When the (11-20) facet of hexagonal Ga2Y (space group P6/mmm, hexagonal) (12.7 Å film) is calculated with DFT-PBEsol, the vacuum work function is 4.3 eV.
We ran DFT-PBE on the (11-20) facet of rhombohedral TiZrN2 (space group R-3m, rhombohedral) (4.7 Å film) and found that its E_surf is 2.6 J m-2.